DFT results

With r2SCAN+rVV10, we obtain for Cs2TeO3 [P321] a cesium 5p occupation number per atom of 5.9, an occupied Cs 5p band centre relative to the VBM of -6.72 eV, a tellurium 5s occupation number per atom of 1.2, an occupied Te 5s band centre relative to the VBM of -7.95 eV, a tellurium 5p occupation number per atom of 2.1 and an occupied Te 5p band centre relative to the VBM of -3.37 eV.
Calculations on YbAlB4 [Pbam] with DFT-r2SCAN yield a formation energy of -0.51 eV per atom.
With DFT-HSE06, we obtain for C22H13IO2 [P-1] a computed band gap of 3.53 eV.
Calculations on ZnGeO3 [Pmma] with DFT-HSE06 yield a computed band gap of 2.96 eV.